Calculated properties

At the r2SCAN + SOC level, hole transport in triclinic ZnAuF5 in P-1 shows a thermoelectric power (TEP) at 300 K with doping of 1e+18 per cubic centimetre of 670 μV K⁻¹, a thermoelectric power (TEP) at 300 K with doping of 1e+19 per cubic centimetre of 473 μV K⁻¹, a thermoelectric power (TEP) at 300 K with doping of 1e+20 per cubic centimetre of 283 μV K⁻¹ and a thermoelectric power (TEP) at 300 K with doping of 1e+21 per cubic centimetre of 124 μV K⁻¹.
According to r2SCAN + SOC, mobile electrons in monoclinic BaAl2P2 in P2_1/c (remark: The undoped crystal's own electrons and holes change the coefficient by 10 μV/K or more up to 10¹⁸ per cm³ at 900 K, and the second set's often at heavier doping and lower temperature too. Those values hang on the gap, and on giving electrons and holes the same relaxation time. r2SCAN usually makes a gap too narrow. HSE06 gives these bands a gap of 1.56 eV) has a thermoelectric power (TEP) at 300 K with doping of 1e+18 per cubic centimetre of -566 μV K⁻¹, a thermoelectric power (TEP) at 300 K with doping of 1e+19 per cubic centimetre of -369 μV K⁻¹, a thermoelectric power (TEP) at 300 K with doping of 1e+20 per cubic centimetre of -183 μV K⁻¹ and a thermoelectric power (TEP) at 300 K with doping of 1e+21 per cubic centimetre of -64 μV K⁻¹.
According to r2SCAN + SOC, hole transport in tetragonal ZnBeGe2N4 in I-4 has a thermoelectric power (TEP) at 300 K with doping of 1e+18 per cubic centimetre of 602 μV K⁻¹, a thermoelectric power (TEP) at 300 K with doping of 1e+19 per cubic centimetre of 404 μV K⁻¹, a thermoelectric power (TEP) at 300 K with doping of 1e+20 per cubic centimetre of 216 μV K⁻¹ and a thermoelectric power (TEP) at 300 K with doping of 1e+21 per cubic centimetre of 90 μV K⁻¹.
According to HSE06 + SOC, mobile electrons in orthorhombic NiP in Pbca has a thermoelectric power (TEP) at 300 K with doping of 1e+18 per cubic centimetre of -2 μV K⁻¹, a thermoelectric power (TEP) at 300 K with doping of 1e+19 per cubic centimetre of -2 μV K⁻¹, a thermoelectric power (TEP) at 300 K with doping of 1e+20 per cubic centimetre of -2 μV K⁻¹ and a thermoelectric power (TEP) at 300 K with doping of 1e+21 per cubic centimetre of -4 μV K⁻¹.